- orthorhombic scandium iron carbide (Sc3FeC4) (Immm), (100) facet, 5.0 Å thick film: HISS work function 3.71 eV